{"compound": "Rh in place of one Ir atom 0.7 Å below the stepped Ir(211) surface", "method": "rev-vdW-DF2", "height of Rh relative to the top atomic plane of the clean surface [Å]": -0.69, "Rh displacement from the ideal lattice site [Å]": 0.03, "r(Rh–nearest Ir) [Å]": 2.65, "Bader effective charge of Rh [e]": 0.10, "Δr_max (host atoms) [Å]": 0.03}
{"compound": "substitutional Rh at the Nb site 1.2 Å below the Si-terminated NbSi2(10-12) surface", "method": "rev-vdW-DF2", "height of Rh relative to the top atomic plane of the clean surface [Å]": -1.44, "Rh displacement from the ideal lattice site [Å]": 0.27, "r(Rh–nearest Si) [Å]": 2.44, "r(Rh–nearest Nb) [Å]": 3.00, "Bader effective charge of Rh [e]": -0.81, "Δr_max (host atoms) [Å]": 0.14}
{"compound": "ferromagnetic Ni(100) with one Ni atom at a depth of 5.2 Å replaced by Rh", "method": "rev-vdW-DF2", "height of Rh relative to the top atomic plane of the clean surface [Å]": -5.17, "Rh displacement from the ideal lattice site [Å]": 0.03, "r(Rh–nearest Ni) [Å]": 2.49, "Bader effective charge of Rh [e]": -0.24, "change in the slab's magnetic moment [Bohr magnetons]": 0.3, "Δr_max (host atoms) [Å]": 0.07}
{"compound": "single Rh-for-Mo substitution 1.7 Å deep in the Si-terminated (10-11) slab of hexagonal MoSi2", "method": "rev-vdW-DF2", "height of Rh relative to the top atomic plane of the clean surface [Å]": -1.92, "Rh displacement from the ideal lattice site [Å]": 0.26, "r(Rh–nearest Si) [Å]": 2.44, "Bader effective charge of Rh [e]": -0.82, "Δr_max (host atoms) [Å]": 0.22}